First-principles data

1. YLuS3 in Cmcm, (110) surface, 3.6 Å film: DFT (PBEsol) surface energy γ 0.96 J/m^2